DFT results

Formula & System & Method & Remark & Result \\
\hline
m-HfO$_{2}$($\bar{1}$11) with surface chlorine in both bridging (6.9 nm⁻²) and terminal (2.3 nm⁻²) positions & RuO4 adsorbed, surface cell area 1.31 nm² & transition-state theory on ωB97M-V//r2SCAN+rVV10 & not checked against measurements; includes the strain of a crowded layer & Arrhenius activation energy for molecular desorption (250 °C) 0.27 eV; log10 of the molecular desorption rate constant in s⁻¹ at 150 °C 11.8; log10 of the molecular desorption rate constant in s⁻¹ at 250 °C 12.4; log10 of the molecular desorption rate constant in s⁻¹ at 350 °C 12.8; log10 of the molecular desorption rate constant in s⁻¹ at 450 °C 13.1 \\
clean copper (111) surface & reaction Ru(EtCp)(dmpd) → C14H19Ru* + H* (by C-H scission; Ru(EtCp)(dmpd) = (2,4-dimethylpentadienyl)(ethylcyclopentadienyl)ruthenium) at a full inhibitor layer of butanethiol (bound by BuSH → C4H9S* + ½ H2; 6.1 per nm²), surface cell area 1.48 nm² & optB88-vdW//r2SCAN+rVV10 & not checked against measurements; a surface atom is drawn up, over an unknown barrier; from a constrained structure, not a true saddle; includes a rearrangement of the surface; the inhibitors move aside, over an unknown barrier & apparent barrier (transition state vs. separated reactants) 3.27 eV; E$_{TS}$ − E$_{IS}$, with the adsorbed state as initial state (IS) 3.87 eV; ΔE$_{TS}$, inhibited minus uninhibited surface, each at its best site 3.09 eV \\
clean tungsten (110) surface & reaction [C3H4F3S]* + HfCl4 → Cl* + [C3H4F3S]HfCl3 at a full inhibitor layer of CF3C2H4SH (bound by CF3C2H4SH → C3H4SF3* + ½ H2; 6.1 per nm²), less one molecule per cell,, surface cell area 1.48 nm² & r2SCAN+rVV10 & not checked against measurements; the reference layer relaxed to a lower form & ΔE$_{rxn}$ (separated reactants → adsorbed products) 0.01 eV; ΔE$_{rxn}$ (separated reactants → separated products) 1.65 eV \\
TiN (100), bare & Mo(CO)6 adsorbed on a full inhibitor layer of pivalic acid (bound by tBuCOOH → C5H9O2* + ½ H2; 3.9 per nm²), surface cell area 1.78 nm² & r2SCAN+rVV10 & not checked against measurements; its electronic state is in doubt; the reference layer relaxed to a lower form & molecular adsorption energy (negative if bound) -0.42 eV \\
Si(100)-(2×1), with one H on each dimer atom, carrying the product of Si-H* + Ru(cymene)(chd) → Si-Ru(cymene)(chd·H)* & reaction Ru(cymene)(chd·H)* + H2 → RuH(cymene)* + chd·H2, 1.18 nm² cell & rev-vdW-DF2//r2SCAN+rVV10 & not checked against measurements; a lower path may exist; the precursor's own reaction is doubtful; the saddle may be that of another motion & E$_{TS}$ − E$_{IS}$, with the adsorbed state as initial state (IS) 1.00 eV; apparent barrier (transition state vs. separated reactants) 0.92 eV \\
β-Si3N4(0001) with 6.0 OH and 6.0 NH per nm², carrying the product of O-H* + Ru(PhEt)(Et-chd) → O-Ru(PhEt)(Et-chd·H)* & H2 adsorbed, surface cell area 1.50 nm² & transition-state theory on HSE06-D3(BJ)//r2SCAN+rVV10 & not checked against measurements; the slab has a lower form & Arrhenius activation energy for molecular desorption (250 °C) 0.01 eV; log10 of the molecular desorption rate constant in s⁻¹ at 150 °C 12.6; log10 of the molecular desorption rate constant in s⁻¹ at 250 °C 12.6; log10 of the molecular desorption rate constant in s⁻¹ at 350 °C 12.6; log10 of the molecular desorption rate constant in s⁻¹ at 450 °C 12.6 \\
clean ruthenium (0001) surface & reaction Ru(tmm)(CO)3 → Ru(tmm)(CO)3* (between the inhibitors; Ru(tmm)(CO)3 = tricarbonyl(trimethylenemethane)ruthenium) at a full inhibitor layer of (dimethylamino)dimethyl(octyl)silane (bound by SiMe2(nOct)(NMe2) → SiC12H28N* + ½ H2; 1.9 per nm²), A = 1.57 nm², P = 10 Pa & transition-state theory on r2SCAN+rVV10 & not checked against measurements; from a constrained structure, not a true saddle; the top may be a constrained point on the way into the layer; with estimated vibrations & log10 of net reaction events per site per second at 150 °C, disregarding competing reactions 2.1; log10 of net reaction events per site per second at 250 °C, disregarding competing reactions 1.4; log10 of net reaction events per site per second at 350 °C, disregarding competing reactions 1.0 \\
disordered RuO$_{2}$/Ru(0001) with 3.8 OH nm⁻², a stand-in for ruthenium's native oxide & tetrakis(dimethylamido)titanium adsorbed, A = 1.57 nm², P = 10 Pa & transition-state theory on optB88-vdW//r2SCAN+rVV10 & not checked against measurements; includes a change of the surface's moments; includes a rearrangement of the surface; its electronic state is in doubt; one patch of a glass that a learned potential made & log10 of the fractional coverage of physisorbed or chemisorbed intact molecules in equilibrium with the gas at 250 °C, not counting reactions 0.0 \\
amorphous MoO$_{3}$ with 4.1 OH/nm² (model of the native oxide on Mo) & bis(ethylcyclopentadienyl)ruthenium adsorbed on a full inhibitor layer of butanethiol (bound by BuSH + OH* → C4H9S* + H2O; 4.1 per nm²), surface cell area 1.46 nm² & optB88-vdW//r2SCAN+rVV10 & not checked against measurements; one patch of a glass that a learned potential made & molecular adsorption energy (negative if bound) -1.21 eV \\
amorphous Al$_{2}$O$_{3}$ with 7.2×10¹⁴ OH/cm² & reaction Mo(CO)6 → Mo(CO)5* + CO at a full inhibitor layer of trimethoxy(phenyl)silane (bound by SiPh(OMe)3 + H* → SiC8H11O2* + CH4O; 1.8 per nm²), A = 1.11 nm², P = 10 Pa & transition-state theory on rev-vdW-DF2//r2SCAN+rVV10 & not checked against measurements; one patch of a glass that a learned potential made; the slab has a lower form; with estimated vibrations & log10 of net reaction events per site per second at 150 °C, disregarding competing reactions -18.9; log10 of net reaction events per site per second at 250 °C, disregarding competing reactions -15.2; log10 of net reaction events per site per second at 350 °C, disregarding competing reactions -12.7 \\
amorphous SiO$_{2}$ with 4.1×10¹⁴ OH/cm² & reaction O-H* + HfCl4 → O-HfCl3* + HCl at a full inhibitor layer of (dimethylamino)dimethyl(octyl)silane (bound by SiMe2(nOct)(NMe2) + H* → SiC10H23* + C2H7N; 2.8 per nm²), less one molecule per cell,, surface cell area 1.45 nm² & r2SCAN+rVV10 & not checked against measurements; one patch of a glass that a learned potential made; the reference layer relaxed to a lower form; the slab has a lower form & ΔE$_{rxn}$ (separated reactants → adsorbed products) -0.23 eV \\
hydroxylated m-ZrO$_{2}$($\bar{1}$11), bridging OH coverage 4.5 nm⁻² & reaction Mo(cht)(CO)3 → Mo(cht)(CO)2* + CO (Mo(cht)(CO)3 = tricarbonyl(cycloheptatriene)molybdenum), surface cell area 1.33 nm² & ωB97M-V//r2SCAN+rVV10 & r2SCAN+rVV10 missed its lab check on barriers; a lower, reacted state exists; includes a rearrangement of the surface; the saddle may be that of another motion & E$_{TS}$ − E$_{IS}$, with the adsorbed state as initial state (IS) 1.95 eV \\